First-principles data

formula, symmetry, functional, formation energy per atom [eV per atom], expt.
La2O3 (lanthana), R-3c, MACE-MPA-0 (machine-learned potential), -3.6, "La2O3 (A-type hexagonal, P-3m1): formation enthalpy -3.7181 eV/atom"